At the LAK on r2SCAN geometries level, 4H-SiC (P63mc) with Bi on 0.781% of the C sites (3.8×10²⁰ cm⁻³) (periodic array of neutral dopants, site beside 4 Si (hexagonal), at the undoped r2SCAN lattice, site symmetry 3m, no spin-orbit coupling) (remark: not checked against measurements; another form is close in energy, and other methods may prefer it; its carriers are neither clearly free nor bound) shows a calculated Bi p in-gap level position (minority spin, mean) relative to the valence band maximum of 0.39 eV, a calculated minority-spin Bi p in-gap band minimum relative to the VBM of 0.15 eV, a calculated top of the minority-spin Bi p impurity band in the band gap, measured from the valence band maximum of 0.69 eV, an occupancy of the minority-spin Bi p-like gap state of 100 % and a Bi projection of the minority-spin Bi p-like in-gap band of 28 %.